Q: What does PET-MAD-S 1.6 (machine-learned potential) give for Ge$_3$Si$_3$N$_8$ (Pm, no. 6) (under uniaxial strain of -1.5% in the [010] direction)?
A: The volume is 11.2 Å³ per atom.